Calculated properties

At the r2SCAN level, Cr5Rh (Cmmm) shows a n(Cr 3d) per atom summed over filled states of 5.0, a Cr 3d-band center vs. EF (occupied states) of -2.31 eV, a n(Rh 4d) per atom summed over filled states of 8.3 and a Rh 4d-band center vs. EF (occupied states) of -3.10 eV. According to r2SCAN, Na3SnSiO4(BO3) (P21/m) has a n(Sn 5s) per atom summed over filled states of 0.6, an occupied Sn 5s band center relative to the valence band maximum of -7.03 eV, a n(Sn 5p) per atom summed over filled states of 0.9, an occupied Sn 5p band center relative to the valence band maximum of -4.53 eV, a n(Si 3p) per atom summed over filled states of 0.9 and an occupied Si 3p band center relative to the valence band maximum of -4.22 eV.